Simulation summary

Sb at the Al position (Sb(Al)) in AlN (electrically neutral) was studied in PBEsol (partly with r²SCAN force constants) + T-matrix (remark: not checked against measurements), where its resonance frequency for phonon scattering equals 2.4 THz.
Ag at the C position (Ag(C)) in 4H-SiC (polytype: 4H, site: C (hexagonal), charge: +3 e) was studied in r²SCAN + T-matrix (remark: not checked against measurements; the defect's scattering is probably a little low; a weak resonance can come from the cell's size), where its resonance frequency for phonon scattering equals 1.8 THz.
Cu on C's site in C [Fd-3m] (charge -1, 2 unpaired electrons) was studied in HSE06 (partly with r²SCAN force constants) + T-matrix (remark: not checked against measurements; leaves out scattering by the defect's spin or reorientation; rough, as its spin state depends on the k-points), where its resonance frequency for phonon scattering equals 6.4 THz.
Ir on a lattice site (Ir(Si)) in Si (in the q = +1 charge state) was studied in HSE06 (partly with r²SCAN force constants) + T-matrix (remark: not checked against measurements; from a small supercell, whose images affect the defect strongly), where its resonance frequency for phonon scattering equals 2.2 THz.